monoclinic HfO2 (P21/c), substitutional tantalum impurity at the hafnium site complexed with a substitutional nitrogen impurity at the oxygen site, O site surrounded by 3 Hf atoms averaging 2.08 Å away, m_tot(q = +3) = 1 μB, m_tot(q = +2) = 0 μB, q = +3 not in its ground-state configuration | HISS (remark: one charge is never the lowest (negative U); the pair isn't bound at some charges; such values missed their lab check) | energy released on relaxing charge state +3 from the equilibrium geometry of charge state +2 to its own 1.44 eV | electron–phonon coupling strength (Huang–Rhys factor) in charge state +3, from the geometry of charge state +2 36 | ħω_eff, charge state q = +3, along the +3/+2 configuration coordinate 36 meV | energy released on relaxing charge state +2 from the equilibrium geometry of charge state +3 to its own 1.46 eV | electron–phonon coupling strength (Huang–Rhys factor) in charge state +2, from the geometry of charge state +3 35 | ħω_eff, charge state q = +2, along the +3/+2 configuration coordinate 37 meV